Calculated properties

Formula	Symmetry	System	Method	DOS near E_F (about ±0.2 eV) [states/eV per atom]
trigonal NbSTe	P3m1	lattice fixed to that of VSTe	r2SCAN+rVV10	0.762